Calculated properties

[rev-vdW-DF2] decomposition of SiH3CH3* to CH3* + SiH3* on Cl-covered Ni/Si-terminated NiSi(111) at 6.9 Cl/nm², cell cross-section 1.16 nm^2 (remark: this method missed its lab check on clean surfaces' barriers; the barrier may be too high, as the path starts above the reactants' lowest state; the saddle has no imaginary mode on a rigid slab; the layer rearranges into a higher form than its reference, and a lower one may exist; the clean surface was searched harder than the layer; it binds differently on the clean surface): transition-state energy relative to that on the clean surface, both referenced to the gas phase = 0.65 eV
[RPBE ΔSCF on r2SCAN+rVV10 geometries] adsorbate-free (111) surface of CoSi2 with Si/Co/Si as its top three atomic layers, surface Co atom (bonded to 7 Si, and to P of the adsorbate; 2.0 Å below the adsorbate-free surface's top heavy atom) beside reacted PCl3 (split into P (on Co and Si), 2 × Cl (on Si) and Cl (on Co and Si)), surface concentration Γ = 0.91 nm⁻² (remark: its lab check passed, but had no case like this; its calibration, in a metal, may not carry over; other products may be lower): Co 2p3/2 binding energy (referenced to the Fermi level, calibrated to one measured line) = 778.53 eV
[r2SCAN+rVV10 with HSE06 band edges] cristobalite-like germanium(IV) selenide (No. 122), point defect Au_Ge (remark: such peaks were too low in GaN): free-to-bound emission peak (radiative electron capture, initial q = 0) = 1.51 eV
[RPBE//rev-vdW-DF2] reaction Pt(CH2)(CH3)(cod)* → Pt(CH3)(cod)* + CH2* on Pt(111), cod: 1,5-cyclooctadiene (remark: this method puts whole depositions too far uphill; an adsorbate's ring lies on the surface, and has nearly left its metal): ΔEr (each adsorbed species calculated separately) = -0.63 eV
[r2SCAN+rVV10] HfOF2 (amorphous), ligand transfer F* + Sn(acac)2 → acac* + SnF(acac), which hands acac to a top Hf atom (originally bonded to 6 F), 1.39 nm^2 surface supercell (remark: not checked against measurements; one site of one small amorphous model): E_ads before reaction (negative = bound) = -1.33 eV, ΔE (separated reactants → separated products) = -0.85 eV, energy change from the separated reactants to the products as adsorbed, desorption not included = -1.78 eV, product desorption energy = 0.93 eV
[RPBE//r2SCAN+rVV10] α-cristobalite SiO2(101) at a single-silanol coverage of 4.9 groups/nm², etch step (*NH)2(*O)SiF + HF(g) + H2O(g) → (*NH)2SiF2 + *OH + H2O(g) (HF breaking the Si-O back bond, with H2O as the proton's relay; NH in place of two of the site's O neighbours), supercell cross-section 1.63 nm² (remark: r2SCAN+rVV10 missed its lab check on barriers; a lower path may exist): energy barrier from the adsorbed reactants to the transition state = 2.36 eV, transition-state energy relative to the separated reactants = 1.67 eV, reverse barrier from the adsorbed products = 1.82 eV
[r2SCAN+rVV10//rev-vdW-DF2] cod adsorbed on Al/Cu-terminated η2-CuAl(001) (axes b < c < a), cod: 1,5-cyclooctadiene (remark: the same calculation in rev-vdW-DF2 missed its lab check on binding energies): ΔG of adsorption at 200 °C and a pressure of 10 Pa, harmonic adsorbate model = -0.01 eV, ΔG of adsorption at 300 °C and a pressure of 10 Pa, harmonic adsorbate model = 0.28 eV, ΔG of adsorption at 400 °C and a pressure of 10 Pa, harmonic adsorbate model = 0.55 eV
[r2SCAN+rVV10] β-Si3N4(0001) with 6.0 Cl and 6.0 NH per nm², etch step (*N)2(*NH)SiCl + HCl(g) → (*N)(*NH)SiCl2 + *NH (HCl breaking the Si-N back bond (to *N)), 1.50 nm² cell: ΔZPE_ads (before reaction) = 0.02 eV